[r2SCAN meta-GGA] amorphous InGaZnO4, Zn atom (bonded to 3 O; to 4 O without the defect; 1.90 Å from the defect) at an O vacancy (charge 0; the missing O was bonded to 1 In, 1 Ga and 1 Zn; nearest metals In at 1.8 Å, Zn at 1.9 Å, Ga at 2.3 Å, In at 2.9 Å and In at 3.5 Å) (remark: not checked against measurements; a learned potential made the glass; with the core hole its sign may differ): initial-state ΔBE(Zn 1s) vs. the Zn mean in the defect-free film = 0.64 eV, defect-induced initial-state shift in the Zn 1s binding energy of the same atom = 0.79 eV